Simulation summary

Ce1 Mg1 Sn1 (space group Pnma, #62), (101) slab by PBEsol -> E_vac − EF 3.01 eV
Al5 Fe1 Mn4 (space group P4/mmm, #123), (103) slab by r2SCAN -> E_vac − EF 4.35 eV